Computed values

## wurtzite AlN (P63mc), Li on Al's site, charge 0, spin 1, about Cs symmetry, nucleus: Al with 4 N at 1.87 to 1.89 Å, 1.89 Å from the atom with the most spin, mean of 2 alike
r2SCAN on HSE06 geometries results
remark: the sign means little, as η is near 1
quadrupole coupling constant CQ(²⁷Al): -3.47 MHz